{"compound": "monoclinic RuGe2", "space_group": "C2/m, No. 12", "system": "ε_[100] = +0.5%, uniaxial", "method": "PET-MAD-S 1.6 (machine-learned potential)", "volume [A^3/atom]": 15.6}
{"compound": "orthorhombic Cr3VB2", "space_group": "Fmm2, No. 42", "method": "PET-OMat-S (machine-learned potential)", "volume [A^3/atom]": 9.7}
{"compound": "hexagonal ordered W0.25Mo0.75Se2", "space_group": "P-6m2, No. 187", "system": "ε_[11-20] = +0.75%, uniaxial", "method": "GFN1-xTB (tight binding)", "remark": "doubtful: it relaxed to a cell whose proportions differ from the given one's by over 8%", "volume [A^3/atom]": 19.8}
{"compound": "pyrochlore V2Lu2O7", "system": "ε_[110] = -1.2%, uniaxial", "method": "MACE-MPA-0 (machine-learned potential)", "volume [A^3/atom]": 11.2}